DFT results

vdW-DF-C09 predicts that GaAl2F9 (P4/mmm) has a calculated band gap of 4.90 eV.

DFT (PBE) predicts that D022 Mn3Ga (+1% axial strain in the [100] direction) has a calculated band gap of 0.00 eV. Measurements on unstrained Mn3Ga (tetragonal DO22, I4/mmm) find a band gap of 0 eV (a metal, no gap).

GW (G0W0 from PBE) gives InBN2 (P3m1) (at a pressure of 6 GPa) a calculated band gap of 1.55 eV.

DFT (PBEsol) predicts that AgNaO (P4/mmm) (at a pressure of 2.5 GPa) has a calculated band gap of 0.00 eV.

DFT (r2SCAN) predicts that a two-dimensional (2D) nanosheet of WTiSe3Te (ε_biax = +1.5% in plane) has a calculated band gap of 0.00 eV.

HSE06@PBE gives BaSnZr2O6 (I-42m) a calculated band gap of 3.70 eV.

DFT (PBE) gives Li2SrTaNbO7 (P4/mmm) a calculated band gap of 1.59 eV.

PBEsol+SOC predicts that Pt4GeSi (P-6m2) (at a pressure of 6 GPa) has a calculated band gap of 0.00 eV.

r2SCANh predicts that ScPb2SbO6 (P4/mmm) (at a pressure of 8 GPa) has a calculated band gap of 3.38 eV.

r2SCAN+rVV10 gives V2SSe3 (P3m1) (biaxially strained by -2% in the (0001) plane) a calculated band gap of 0.00 eV.

GLLB-SC predicts that SnS2 (P6222) has a calculated band gap of 2.09 eV. As measured, SnS2 (CdI2 type, P-3m1) has a band gap of 2.21 eV (single crystal, 300 K, indirect, allowed transitions, optical absorption).

PBE0@PBE predicts that PbZrO2Se (P4mm) (biaxially strained by +2% in the (100) plane) has a calculated band gap of 3.63 eV.

hybrid DFT (HSE06) predicts that wurtzite AlAs (-0.75% axial strain in the [1-100] direction) has a calculated band gap of 2.32 eV. In experiments on unstrained AlAs (zincblende, F-43m), the band gap is 2.15 eV (300 K, indirect).

GW (G0W0 from PBEsol) predicts that Al2SeS (P-6m2) has a calculated band gap of 2.16 eV.

hybrid DFT (HSE06) predicts that Ni2P2S3Se3 (R3) has a calculated band gap of 2.50 eV.

HSE06@PBE predicts that K2S (Pnma) (in the Rb2S lattice) has a calculated band gap of 2.99 eV.